Formula, System, Functional, Remark, Result
vacuum-separated ZrO2 (101) slab containing 8 cation planes and constructed from the non-centrosymmetric orthorhombic structure (space group Pca2_1), "c as polar axis, both surfaces F-substituted, each with 1 × (2 F for one O) per 37 Å², P+ and P− faces as cut", r2SCAN on r2SCAN+rVV10 geometries, not checked against measurements, energy of the crystal that it was cut from relative to the bulk monoclinic (P21/c) phase 50.0 meV per cation
vacuum-separated HfO2 (111) slab containing 8 cation planes and constructed from the non-centrosymmetric orthorhombic structure (space group Pca2_1), "polar axis along c, in-plane lattice parameters relaxed, areas refer to the as-cut cell, clean surfaces", r2SCAN+rVV10, not checked against measurements, energy of the crystal that it was cut from relative to the bulk monoclinic (P21/c) phase 44.8 meV per cation; vacuum level at the polarization's positive face minus that at its negative face -3.83 eV